Computed values

Au5 Ta1 [No. 38] | PET-OMAD-S (machine-learned potential) | ΔE_f: -0.02 eV per atom
Co3Ni2Cu2 [R3m] | PET-OMat-S (machine-learned potential) | ΔE_f: 0.04 eV per atom
La3 Mg1 Y2 [No. 123] | r2SCAN (remark: doubtful: it includes the strain energy of another functional's geometry) | ΔE_f: 0.02 eV per atom
Zr2Ti2Nb2Ni9 [P1] | HSE06 (remark: doubtful: it includes the strain energy of another functional's geometry) | ΔE_f: -0.18 eV per atom
VNbO4 [I41/a] | PBEsol | ΔE_f: -2.46 eV per atom
Ge1 Pb2 Se4 [No. 40] | PET-OMAD-S (machine-learned potential) | ΔE_f: -0.39 eV per atom
H4 K2 Mg1 [No. 139] | PBEsol | ΔE_f: -0.29 eV per atom
S4 Te1 Zn5 [No. 82] | r2SCAN | ΔE_f: -0.88 eV per atom
Nb2 Si6 Ti1 [No. 21] | PET-OMat-S (machine-learned potential) | ΔE_f: -0.54 eV per atom
Na4InRh3Se8 [R-3m] | PET-OMat-S (machine-learned potential) | ΔE_f: -0.70 eV per atom
Cd4 Fe1 O1 Se1 Te3 [No. 1] | PBEsol | ΔE_f: -0.36 eV per atom
Bi1 Co3 La3 [No. 176] | SevenNet-l3i5 (machine-learned potential) | ΔE_f: -0.43 eV per atom
Ge2 O6 Zr1 [No. 162] | LDA (remark: doubtful: it includes the strain energy of another functional's geometry) | ΔE_f: -2.63 eV per atom
Cu2C3S3 [P-1] | rev-vdW-DF2 (remark: doubtful: it includes the strain energy of another functional's geometry) | ΔE_f: -0.02 eV per atom
V3Se [Pm-3n] | r2SCAN | ΔE_f: -0.30 eV per atom
Ca2 Mg3 Y1 [No. 123] | PBEsol | ΔE_f: -0.09 eV per atom
S6 Y5 [No. 12] | HSE06 (remark: doubtful: it includes the strain energy of another functional's geometry) | ΔE_f: -2.31 eV per atom
PdAg3 [Pmmn] | BLYP | ΔE_f: -0.06 eV per atom
Co1 Rh4 [No. 166] | PBEsol | ΔE_f: 0.04 eV per atom
Ni8 Sb1 [No. 139] | r2SCAN+rVV10 (remark: doubtful: it includes the strain energy of another functional's geometry) | ΔE_f: -0.01 eV per atom
Ac1 Bi1 K2 Te4 [No. 10] | BEEF-vdW | ΔE_f: -1.07 eV per atom
NaAu3Co4O8 [Imm2] | PBEsol | ΔE_f: -0.88 eV per atom
Fe1 Mn1 Si1 [No. 189] | PET-OMat-S (machine-learned potential) | ΔE_f: -0.38 eV per atom
Pd2Ge2SeS [P21] | AM05 (remark: doubtful: it includes the strain energy of another functional's geometry) | ΔE_f: -0.44 eV per atom
In3 La1 Mg3 Y2 Zn6 [No. 5] | r2SCAN | ΔE_f: -0.38 eV per atom
Mo1 Te4 W1 [No. 35] | r2SCAN+rVV10 | ΔE_f: -0.18 eV per atom
Pb3 Se2 Sn1 Te2 [No. 42] | PET-OMat-S (machine-learned potential) | ΔE_f: -0.44 eV per atom
CaTiSb2 [R3m] | PBEsol | ΔE_f: -0.64 eV per atom
Bi2 Li4 Sr1 [No. 166] | r2SCAN | ΔE_f: -0.81 eV per atom
Nb1 Ta5 W6 [No. 71] | MS-PBEl (remark: doubtful: it includes the strain energy of another functional's geometry) | ΔE_f: -0.09 eV per atom
Mo3 Se8 Ta1 [No. 6] | vdW-DF3-opt1 (remark: doubtful: it includes the strain energy of another functional's geometry) | ΔE_f: -0.73 eV per atom
Ga3 In1 Se4 [No. 8] | rVV10 | ΔE_f: -0.52 eV per atom